Simulation summary

[PET-OMat-S (machine-learned potential)] Si₂CGe (R3m), neutral antisite germanium on the silicon sublattice (4-fold site), biaxially strained by +0.5% in the (0001) plane (ordered-cell indices), supercell of 28 atoms, chemical potentials of the pure elements: formation energy = 0.54 eV
[r²SCAN] Ti₈C₅ (R-3m), neutral vacant titanium site (3-fold site), Ti-rich case, periodic cell with 26 atoms: formation energy = 4.61 eV
[PBE+D3(BJ)] WMoSSe₃ (P3m1), neutral antisite selenium on the tungsten sublattice, 24 atoms per supercell, pure elements as reference: formation energy = 5.23 eV
[DFT-LDA] Ge₂Si (P3m1), neutral vacant germanium site (next to 1 Ge and 3 Si), Ge-rich case, periodic cell with 24 atoms (remark: doubtful: it includes the strain energy of another functional's geometry): formation energy = 2.73 eV
[GGA-PBEsol] CoNiSi₄ (Pmmn), neutral vacant nickel site, 24 atoms per supercell, pure elements as reference: formation energy = 2.56 eV
[PET-MAD-S 1.6 (machine-learned potential)] TlYS₂ (R-3m), neutral antisite yttrium on the thallium sublattice, 28 atoms per supercell, pure elements as reference: formation energy = -1.09 eV
[PBE+D3(BJ)] trigonal Te (P3221), neutral Te interstitial, 27-atom cell, from the pure elements (remark: doubtful): formation energy = 2.20 eV
[DFT-LDA] Hf2SSe3 (P3m1), neutral Hf interstitial, 24-atom cell, from the pure elements (remark: doubtful: it includes the strain energy of another functional's geometry): formation energy = -1.75 eV
[rev-vdW-DF2] Mg₃H₄O₅ (P-3m1), neutral vacant hydrogen site (site 1 of 2), 48 atoms per supercell, pure elements as reference: formation energy = 2.69 eV
[MACE-MPA-0 (machine-learned potential)] HfZrSi₂O₈ (I-4m2), neutral vacant oxygen site (site 1 of 2), 36 atoms per supercell, pure elements as reference: formation energy = 5.52 eV
[GGA-PBEsol] Ru₃CoNi₂Al₆ (P-3m1), neutral vacant aluminum site (next to 6 Al, 3 Co, 1 Ni and 4 Ru), 36 atoms per supercell, pure elements as reference: formation energy = 3.83 eV
[SevenNet-0 (machine-learned potential)] A15 Nb3Sn (Pm-3n), neutral C interstitial, 32-atom cell, Sn-rich: formation energy = 0.43 eV